First-principles data

Q: What does r²SCAN+rVV10, without spin-orbit coupling, averaged at 300 K, over all directions give for Ga4BaSe7 [Pc]?
A: The direction-averaged hole mass is 0.95 m_e.

Q: What does r²SCAN+rVV10, without spin-orbit coupling, averaged at 300 K, over all directions give for Zn2Be8Se7S3 [P1]?
A: The direction-averaged hole mass is 1.02 m_e.

Task: estimate the r²SCAN, averaged at 300 K, over all directions result for Al3Be2Zn2Li3S10 [P2_1].
Answer: direction-averaged hole mass 1.67 m_e

Q: What does r²SCAN+rVV10, without spin-orbit coupling, averaged at 300 K, over all directions give for Rb3Na(TeO3)2 [P-3]?
A: The direction-averaged hole mass is 2.05 m_e.

Task: estimate the r²SCAN+rVV10, averaged at 300 K result for InGeAsO6 [P4_2nm].
Answer: direction-averaged hole mass 1.75 m_e

Task: estimate the r²SCAN+rVV10, without spin-orbit coupling, averaged at 300 K, over all directions result for Cd3Te2Se [Cc].
Answer: direction-averaged hole mass 0.65 m_e

Task: estimate the r²SCAN, averaged at 300 K, over all directions result for BeZn2MgS4 [Pc].
Answer: direction-averaged hole mass 1.17 m_e

Q: What does r²SCAN+rVV10, averaged at 300 K give for CdCl2 [R-3m]?
A: The direction-averaged hole mass is 1.70 m_e.